First-principles data

* MgBeN (R3̄m): r2SCAN+rVV10 magnetic moment per atom 0.00 μB/atom
* Y₂Ni₈Be₉ (R3̄m): r2SCAN magnetic moment per atom 0.00 μB/atom
* Pb₂InTaO₆ (Fm3̄m): r2SCAN+rVV10 magnetic moment per atom 0.00 μB/atom
* V₅InC₄ (R3̄m): r2SCAN magnetic moment per atom 0.08 μB/atom
* SrPdInF (P4/nmm): r2SCAN magnetic moment per atom 0.00 μB/atom
* Cs₂PtTe (P3̄m1): r2SCAN+rVV10 magnetic moment per atom 0.00 μB/atom
* Tl₂Co₂Te₂Cl (Cmmm): r2SCAN+rVV10 magnetic moment per atom 0.00 μB/atom
* Ga₂Si₂Te₅ (F4̄3m): PBE magnetic moment per atom 0.00 μB/atom